Relaxed structures from a DFT study of Cd on Hf's site in HfZrO4 (P21)

They can include metastable forms and reference structures, such as a clean host or a free molecule. Learned potentials proposed many of the starting structures, and made any amorphous part.

A periodic cell (CdHf15O64Zr16), relaxed in DD-RSH-CAM with forces of up to 0.22 eV/Å left:
96
Lattice="-0.0046 0 10.5321 10.0993 0 5.2652 -0.0023 10.1551 5.266" pbc="T T T"
Zr 1.095 2.663 2.55
O 2.339 0.859 2.851
O 2.83 3.37 3.418
O 0.179 6.327 3.844
O 0.123 1.305 3.898
O 5.197 1.264 3.86
O 0.152 3.824 4.076
O 2.67 0.805 4.259
O 2.85 5.843 4.544
O 7.897 0.733 4.562
Hf 3.911 2.621 5.109
Hf 1.203 5.074 5.446
O 2.211 3.292 5.98
O 7.256 3.269 5.97
O 2.313 8.298 6.103
O 4.839 1.26 6.429
O 4.887 6.307 6.434
O 9.979 1.341 6.588
O 4.874 3.794 6.676
O 2.211 0.767 7.038
O 7.244 0.75 7.175
O 2.182 5.783 7.193
O 7.246 5.782 7.154
Zr 1.181 2.53 7.737
Zr 6.248 2.541 7.731
Zr 6.294 7.53 7.724
Zr 1.201 7.622 7.706
Zr 8.95 0.008 8.026
Zr 4.113 9.988 8.033
Zr 3.85 0.008 8.079
Zr 3.863 5.08 8.063
Zr 8.912 5.104 8.08
O 2.838 3.317 8.626
O 7.904 3.291 8.621
O 2.909 8.34 8.65
O 7.87 8.34 8.623
O 0.047 1.342 8.985
O 5.271 1.273 9.084
O 0.171 6.341 9.098
O 5.211 6.344 9.098
O 5.22 3.817 9.325
O 0.178 8.896 9.294
O 0.164 3.815 9.363
O 5.25 8.879 9.356
O 2.915 0.838 9.725
O 7.898 0.746 9.814
O 2.846 5.819 9.828
O 7.877 5.838 9.797
Hf 3.852 2.534 10.34
Hf 8.889 2.529 10.373
Hf 3.845 7.592 10.384
Hf 8.938 7.624 10.372
Hf 1.166 5.077 10.703
Hf 6.224 5.066 10.7
Hf 1.036 10.125 10.739
Hf 6.245 10.143 10.741
O 2.186 8.399 11.248
O 7.244 8.365 11.25
O 2.195 3.249 11.318
O 7.228 3.276 11.257
O 4.814 1.21 11.716
O 9.863 1.261 11.731
O 4.878 6.331 11.716
O 9.939 6.322 11.713
O 4.882 3.792 11.977
O 9.935 3.788 11.966
O 9.862 8.814 11.982
O 4.878 8.874 11.963
O 7.174 0.723 12.45
O 2.183 5.832 12.438
O 7.252 5.814 12.431
Zr 6.235 2.534 13.003
Zr 1.153 7.635 13.008
Zr 6.24 7.609 12.992
Zr 3.845 5.082 13.313
Zr 8.92 5.065 13.325
O 7.882 3.291 13.892
O 2.838 8.371 13.89
O 7.884 8.375 13.886
O 5.224 6.332 14.341
O 0.094 8.826 14.472
O 5.222 3.812 14.601
O 5.206 8.887 14.594
O 7.895 5.835 15.06
Hf 8.95 2.49 15.64
Hf 3.865 7.584 15.612
Hf 8.914 7.604 15.584
Hf 6.248 5.057 15.937
Cd 1.188 10.112 15.868
Hf 6.245 10.131 15.922
O 7.276 8.347 16.501
O 9.92 6.379 16.991
O 9.908 3.873 17.234
O 4.973 8.809 17.206
O 9.893 8.902 17.168
Zr 8.875 10.147 18.596

A periodic cell (CdHf15O64Zr16, charge -1, net moment 1 μB), relaxed in DD-RSH-CAM with forces of up to 0.12 eV/Å left:
96
Lattice="-0.0046 0 10.5321 10.0993 0 5.2652 -0.0023 10.1551 5.266" pbc="T T T"
O 2.259 0.807 2.063
Zr 1.098 2.645 2.482
O 2.837 3.295 3.361
O 0.218 1.278 3.826
O 0.174 6.331 3.849
O 5.265 1.268 3.865
O 0.156 3.819 4.071
O 2.861 0.737 4.495
O 2.863 5.787 4.549
O 7.892 0.731 4.557
Hf 3.857 2.532 5.09
Hf 1.186 5.075 5.449
O 2.191 3.268 5.968
O 7.251 3.276 5.971
O 2.225 8.13 6.037
O 4.874 6.324 6.443
O 4.859 1.271 6.468
O 9.855 1.367 6.563
O 4.878 3.8 6.693
O 2.186 0.736 7.17
O 7.22 0.727 7.191
O 2.148 5.722 7.222
O 7.228 5.804 7.167
Zr 1.171 2.536 7.73
Zr 6.242 2.539 7.727
Zr 1.188 7.614 7.71
Zr 6.248 7.58 7.724
Zr 8.956 0.014 8.022
Zr 3.856 0.009 8.099
Zr 3.859 5.065 8.06
Zr 8.898 5.11 8.076
Zr 4.021 10.102 8.122
O 2.858 3.281 8.621
O 7.913 3.289 8.611
O 2.868 8.377 8.635
O 7.858 8.351 8.62
O 0.036 1.35 8.971
O 5.28 1.282 9.111
O 0.156 6.356 9.111
O 5.204 6.353 9.095
O 5.223 3.822 9.332
O 0.178 8.905 9.311
O 0.168 3.828 9.352
O 5.229 8.882 9.362
O 7.922 0.749 9.807
O 2.964 0.801 9.809
O 2.842 5.833 9.822
O 7.88 5.841 9.807
Hf 3.861 2.537 10.354
Hf 8.912 2.524 10.363
Hf 3.848 7.604 10.377
Hf 8.935 7.632 10.367
Hf 1.16 5.1 10.698
Hf 6.223 5.079 10.701
Hf 6.244 10.145 10.741
Hf 1.177 10.152 10.682
O 7.249 3.291 11.242
O 7.234 8.353 11.249
O 2.191 3.286 11.274
O 2.189 8.369 11.255
O 9.939 1.27 11.67
O 4.867 6.342 11.716
O 9.91 6.319 11.725
O 4.857 1.259 11.754
O 4.89 3.81 11.969
O 9.917 3.796 11.962
O 9.855 8.817 11.986
O 4.875 8.88 11.977
O 7.228 0.762 12.429
O 7.234 5.816 12.442
O 2.172 5.821 12.451
Zr 6.236 2.551 12.997
Zr 1.149 7.646 13.007
Zr 6.232 7.617 13.005
Zr 3.838 5.064 13.321
Zr 8.911 5.079 13.333
O 7.876 3.314 13.889
O 2.848 8.356 13.892
O 7.886 8.368 13.891
O 5.209 6.332 14.348
O 0.094 8.832 14.478
O 5.201 3.798 14.606
O 5.219 8.892 14.609
O 7.882 5.847 15.075
Hf 8.929 2.495 15.62
Hf 3.857 7.582 15.616
Hf 8.915 7.636 15.603
Hf 6.229 5.051 15.946
Cd 1.184 10.098 15.885
Hf 6.237 10.153 15.948
O 7.257 8.38 16.517
O 9.911 6.39 16.998
O 9.918 3.893 17.225
O 4.904 8.87 17.236
O 9.914 8.91 17.17
Zr 8.901 10.142 18.568

A periodic cell (CdHf15O64Zr16, charge -2), relaxed in DD-RSH-CAM:
96
Lattice="-0.0046 0 10.5321 10.0993 0 5.2652 -0.0023 10.1551 5.266" pbc="T T T"
O 2.275 0.847 1.982
Zr 1.183 2.525 2.446
Zr 3.859 0.01 2.792
O 2.856 3.295 3.367
O 0.199 1.269 3.849
O 5.214 1.277 3.825
O 0.176 6.33 3.841
O 0.161 3.808 4.084
O 7.864 0.752 4.547
O 2.874 0.743 4.586
O 2.867 5.784 4.556
Hf 3.863 2.531 5.095
Hf 1.186 5.06 5.443
O 2.196 3.268 5.975
O 7.262 3.288 5.981
O 2.22 8.114 6.034
O 4.872 1.275 6.46
O 4.874 6.335 6.453
O 9.819 1.337 6.563
O 4.888 3.804 6.707
O 2.169 0.731 7.182
O 7.21 0.71 7.182
O 2.147 5.717 7.226
O 7.236 5.815 7.182
Zr 1.176 2.528 7.741
Zr 6.249 2.526 7.728
Zr 1.175 7.605 7.711
Zr 6.218 7.618 7.733
Zr 8.945 0.009 8.026
Zr 3.858 0.016 8.085
Zr 3.855 5.064 8.071
Zr 8.917 5.079 8.069
O 2.857 3.292 8.615
O 7.913 3.281 8.612
O 2.837 8.385 8.638
O 7.855 8.359 8.627
O 0.033 1.356 8.99
O 5.292 1.278 9.093
O 0.146 6.354 9.107
O 5.205 6.354 9.095
O 5.218 3.818 9.35
O 0.162 8.898 9.326
O 5.211 8.885 9.342
O 0.172 3.83 9.358
O 2.963 0.822 9.736
O 7.916 0.75 9.802
O 7.89 5.829 9.809
O 2.837 5.851 9.817
Hf 3.859 2.52 10.357
Hf 8.928 2.523 10.362
Hf 3.855 7.621 10.366
Hf 8.935 7.625 10.365
Hf 6.238 0.002 10.68
Hf 1.169 5.095 10.713
Hf 6.231 5.074 10.705
Hf 6.219 10.137 10.704
Hf 1.178 10.153 10.685
O 7.265 3.299 11.246
O 7.231 8.354 11.241
O 2.224 3.341 11.256
O 2.187 8.368 11.259
O 4.912 1.284 11.707
O 9.935 1.266 11.684
O 4.871 6.346 11.711
O 9.911 6.306 11.716
O 4.908 3.817 11.99
O 9.926 3.789 11.975
O 9.846 8.797 11.997
O 4.869 8.878 11.957
O 7.244 0.755 12.427
O 7.239 5.824 12.446
O 2.183 5.839 12.458
Zr 6.241 2.536 13.002
Zr 1.152 7.649 13.012
Zr 6.227 7.621 12.995
Zr 3.845 5.066 13.326
Zr 8.911 5.071 13.333
O 7.883 3.315 13.891
O 2.851 8.356 13.893
O 7.877 8.358 13.897
O 5.212 6.339 14.351
O 0.1 8.839 14.501
O 5.216 3.807 14.619
O 5.219 8.896 14.596
O 7.884 5.839 15.083
Hf 8.937 2.502 15.634
Hf 3.862 7.589 15.617
Hf 8.907 7.63 15.612
Cd 1.233 10.106 15.931
Hf 6.232 5.058 15.965
O 7.242 8.371 16.521
O 9.912 6.378 16.998
O 9.948 3.855 17.228
O 4.868 8.895 17.221
O 9.906 8.901 17.186
Zr 8.908 10.146 18.583

A periodic cell (CdHf15O64Zr16, charge -1, net moment 1 μB), relaxed in DD-RSH-CAM with forces of up to 0.17 eV/Å left:
96
Lattice="-0.0046 0 10.5321 10.0993 0 5.2652 -0.0023 10.1551 5.266" pbc="T T T"
O 2.254 0.815 2.214
Zr 1.112 2.627 2.501
O 2.834 3.325 3.374
O 0.177 6.332 3.843
O 0.17 1.292 3.855
O 5.246 1.269 3.853
O 0.155 3.819 4.074
O 2.817 0.754 4.439
O 7.889 0.737 4.552
O 2.861 5.802 4.551
Hf 3.867 2.552 5.087
Hf 1.148 0 5.418
Hf 1.192 5.072 5.445
O 2.194 3.273 5.969
O 7.255 3.279 5.972
O 2.241 8.174 6.045
O 4.851 1.263 6.447
O 4.878 6.32 6.444
O 9.879 1.351 6.561
O 4.873 3.793 6.687
O 2.188 0.744 7.143
O 7.222 0.734 7.184
O 2.156 5.736 7.216
O 7.233 5.803 7.166
Zr 1.174 2.534 7.735
Zr 6.242 2.537 7.728
Zr 1.194 7.617 7.709
Zr 6.25 7.577 7.726
Zr 8.948 0.015 8.024
Zr 3.852 0.009 8.093
Zr 3.859 5.067 8.063
Zr 8.906 5.103 8.073
Zr 4.012 10.091 8.089
O 2.853 3.289 8.62
O 7.907 3.29 8.611
O 2.886 8.343 8.635
O 7.861 8.351 8.62
O 0.036 1.353 8.977
O 5.271 1.279 9.096
O 5.21 6.348 9.097
O 0.159 6.355 9.106
O 5.219 3.819 9.335
O 0.175 8.906 9.306
O 0.165 3.829 9.356
O 5.23 8.886 9.357
O 2.942 0.809 9.783
O 7.905 0.75 9.806
O 2.845 5.823 9.824
O 7.882 5.837 9.803
Hf 3.857 2.532 10.354
Hf 8.907 2.526 10.363
Hf 3.849 7.601 10.375
Hf 8.937 7.629 10.365
Hf 1.163 5.091 10.706
Hf 6.225 5.074 10.7
Hf 6.242 10.143 10.733
O 7.246 3.292 11.246
O 2.192 8.379 11.249
O 7.239 8.358 11.248
O 2.195 3.287 11.279
O 4.865 1.253 11.731
O 9.918 1.27 11.688
O 4.872 6.34 11.716
O 9.919 6.319 11.717
O 4.888 3.807 11.976
O 9.923 3.795 11.965
O 9.852 8.812 11.985
O 4.874 8.878 11.967
O 7.219 0.751 12.433
O 2.177 5.832 12.447
O 7.239 5.819 12.438
Zr 6.241 2.545 12.997
Zr 1.151 7.649 13.005
Zr 6.233 7.618 13
Zr 3.842 5.075 13.319
Zr 8.914 5.078 13.328
O 7.881 3.311 13.886
O 2.85 8.356 13.886
O 7.882 8.372 13.89
O 5.215 6.335 14.346
O 0.096 8.835 14.479
O 5.206 3.804 14.606
O 5.215 8.891 14.603
O 7.885 5.844 15.073
Hf 8.937 2.498 15.626
Hf 3.862 7.583 15.617
Hf 8.914 7.629 15.598
Hf 6.231 5.053 15.947
Cd 1.191 10.104 15.903
Hf 6.237 10.147 15.942
O 7.256 8.365 16.511
O 9.911 6.386 16.995
O 9.921 3.877 17.23
O 4.909 8.859 17.227
O 9.914 8.913 17.165
Zr 8.9 10.146 18.574

A periodic cell (CdHf15O64Zr16, charge +2, net moment 2 μB), relaxed in HSE06:
96
Lattice="-0.0046 0 10.5321 10.0993 0 5.2652 -0.0023 10.1551 5.266" pbc="T T T"
Zr 1.093 2.669 2.562
O 2.321 0.846 2.855
O 2.843 3.365 3.41
O 0.135 1.307 3.944
O 5.21 1.273 3.853
O 0.206 6.342 3.866
O 0.162 3.84 4.061
O 2.683 0.768 4.258
O 7.93 0.727 4.581
O 2.867 5.859 4.555
Hf 3.915 2.63 5.093
Hf 1.2 5.084 5.442
O 7.237 3.232 5.964
O 2.2 3.275 5.975
O 2.387 8.372 6.17
O 4.81 1.24 6.407
O 4.886 6.294 6.442
O 9.931 1.35 6.636
O 4.865 3.78 6.666
O 2.186 0.738 7.133
O 7.19 0.696 7.201
O 2.156 5.774 7.202
O 7.239 5.773 7.167
Zr 6.248 2.532 7.734
Zr 1.15 2.571 7.73
Zr 6.291 7.542 7.714
Zr 1.104 7.583 7.786
Zr 3.861 5.081 8.039
Zr 4.118 10.018 8.008
Zr 8.937 0.021 8.056
Zr 8.925 5.115 8.077
O 2.898 8.305 8.522
O 2.857 3.246 8.64
O 7.917 3.272 8.608
O 7.894 8.33 8.602
O 0.109 1.339 9.037
O 5.181 1.273 9.093
O 0.171 6.34 9.139
O 5.215 6.346 9.092
O 0.185 3.828 9.33
O 5.251 3.834 9.3
O 0.186 8.896 9.317
O 5.245 8.873 9.319
O 7.89 0.748 9.811
O 2.855 5.795 9.822
O 7.901 5.83 9.809
O 2.896 0.806 9.854
Hf 8.893 2.557 10.371
Hf 3.898 2.654 10.375
Hf 3.859 7.572 10.356
Hf 8.942 7.625 10.355
Hf 1.162 5.081 10.719
Hf 6.234 5.087 10.686
Hf 6.251 10.152 10.706
Hf 1.024 10.146 10.762
O 7.197 3.255 11.241
O 7.238 8.348 11.22
O 2.21 8.409 11.23
O 2.18 3.245 11.314
O 4.742 1.206 11.679
O 4.87 6.345 11.71
O 9.927 6.339 11.739
O 9.837 1.276 11.772
O 4.858 3.804 11.947
O 9.903 3.81 11.931
O 4.87 8.867 11.921
O 9.896 8.822 11.973
O 2.179 5.832 12.445
O 7.232 5.786 12.437
O 7.122 0.693 12.466
Zr 6.246 2.555 13.005
Zr 1.158 7.646 13.008
Zr 6.278 7.615 12.962
Zr 3.9 10.129 13.235
Zr 8.879 0.011 13.342
Zr 3.846 5.093 13.315
Zr 8.911 5.068 13.328
O 7.909 3.259 13.884
O 7.939 8.329 13.863
O 2.85 8.381 13.948
O 5.252 6.344 14.35
O 0.122 8.837 14.484
O 5.264 8.898 14.526
O 5.242 3.822 14.574
O 7.914 5.804 15.081
Hf 3.996 7.561 15.549
Hf 8.962 2.521 15.647
Hf 8.902 7.605 15.616
Cd 1.077 10.152 15.928
Hf 6.239 10.151 15.914
Hf 6.263 5.037 15.953
O 7.239 8.342 16.477
O 9.915 6.385 17.02
O 4.929 8.81 17.146
O 9.893 3.872 17.204
O 9.882 8.906 17.173

A periodic cell (CdHf15O64Zr16, charge +2), relaxed in DD-RSH-CAM with forces of up to 0.11 eV/Å left:
96
Lattice="-0.0046 0 10.5321 10.0993 0 5.2652 -0.0023 10.1551 5.266" pbc="T T T"
Zr 1.115 2.653 2.575
O 2.332 0.856 2.881
O 2.825 3.38 3.426
O 5.19 1.268 3.829
O 0.159 6.309 3.808
O 0.121 1.327 3.943
O 0.153 3.832 4.066
O 2.669 0.802 4.281
O 7.907 0.749 4.548
O 2.823 5.881 4.53
Hf 3.91 2.619 5.103
Hf 1.19 5.089 5.43
O 2.213 3.311 5.988
O 7.267 3.271 5.972
O 2.278 8.355 6.132
O 4.841 1.229 6.385
O 4.874 6.294 6.428
O 9.977 1.257 6.621
O 4.881 3.773 6.678
O 2.215 0.781 7.116
O 7.25 5.79 7.13
O 7.224 0.742 7.176
O 2.191 5.782 7.194
Zr 6.251 2.528 7.722
Zr 1.161 2.564 7.729
Zr 6.278 7.523 7.696
Zr 1.286 7.568 7.773
Zr 3.883 5.059 8.05
Zr 8.911 5.069 8.028
Zr 4.103 9.986 8.038
Zr 8.893 0.087 8.135
O 7.912 3.268 8.615
O 7.85 8.352 8.587
O 2.846 3.258 8.667
O 2.93 8.322 8.666
O 0.096 1.333 9.011
O 5.184 1.275 9.059
O 0.187 6.34 9.105
O 5.21 6.341 9.084
O 0.168 3.819 9.346
O 5.245 3.832 9.322
O 0.196 8.909 9.312
O 5.246 8.874 9.354
O 2.869 0.838 9.809
O 7.859 0.786 9.817
O 2.855 5.805 9.812
O 7.872 5.811 9.752
Hf 8.876 7.556 10.275
Hf 3.916 2.639 10.389
Hf 8.898 2.565 10.393
Hf 3.862 7.571 10.391
Hf 1.184 5.061 10.702
Hf 6.237 5.076 10.703
Hf 6.271 10.13 10.703
Hf 1.048 10.123 10.765
O 7.253 8.344 11.226
O 2.207 3.251 11.333
O 7.219 3.285 11.264
O 2.231 8.433 11.276
O 4.734 1.174 11.663
O 4.896 6.328 11.722
O 9.944 6.386 11.715
O 9.861 1.271 11.753
O 9.923 3.826 11.946
O 4.879 3.788 11.968
O 9.776 8.796 12.011
O 4.91 8.856 11.959
O 7.268 5.821 12.416
O 2.202 5.853 12.423
O 7.148 0.726 12.45
Zr 6.26 2.537 13.021
Zr 1.17 7.623 13.012
Zr 6.273 7.588 12.996
Zr 3.908 10.118 13.226
Zr 8.881 0.001 13.328
Zr 3.847 5.091 13.321
Zr 8.929 5.086 13.331
O 7.944 8.39 13.845
O 7.896 3.295 13.9
O 2.828 8.415 13.91
O 5.208 6.347 14.345
O 0.061 8.807 14.498
O 5.221 3.816 14.597
O 5.205 8.895 14.58
O 7.886 5.86 15.037
Hf 8.959 2.494 15.634
Hf 3.855 7.597 15.608
Hf 8.931 7.602 15.595
Hf 6.253 5.056 15.93
Cd 1.106 10.068 15.899
Hf 6.221 10.124 15.93
O 7.274 8.362 16.468
O 9.931 6.354 16.976
O 9.918 3.819 17.217
O 4.954 8.803 17.197
O 9.912 8.894 17.189
